Q: What does PBEsol on HSE06 geometries give for the As_Ga-Ga_As associate in gallium arsenide (charge +1, spin 1/2, about Cs symmetry, nucleus: As with 4 Ga at 2.45 to 2.46 Å, 3.97 Å from the atom with the most spin, mean of 2 alike) (remark: probably depends on the cell's size; sensitive to the k-mesh; rough, as it's sensitive to the k-mesh)?
A: The eQV_zz/h at the ⁷⁵As nucleus is -15.0 MHz.

Task: estimate the r2SCAN on HSE06 geometries result for the As_N-Cd_Ga associate in gallium nitride (charge 0, spin 1/2, about Cs symmetry, nucleus: As with 3 Ga at 2.27 to 2.28 Å and 1 Cd at 2.47 Å, part of the defect and with the most spin).
Answer: eQV_zz/h at the ⁷⁵As nucleus 204 MHz and site spin magnetisation (Voronoi-cell integration) 0.454 electrons

Q: What does HSE give for the As_Ge-Va_O associate in rutile germania in P4₂/mnm (charge 0, spin 1/2, about Cs symmetry, nucleus: As with 5 O at 1.90 to 2.00 Å, part of the defect, 2.79 Å from the atom with the most spin) (remark: this charge is never the stable one)?
A: The eQV_zz/h at the ⁷⁵As nucleus is -113 MHz, the asymmetry parameter of the electric-field-gradient (EFG) tensor is 0.38, the site spin magnetisation (Voronoi-cell integration) is 0.079 electrons, the Ns↑ − Ns↓ in the atom's PAW sphere is 0.089 electrons and the p-orbital spin population in the atom's PAW sphere is -0.009 electrons.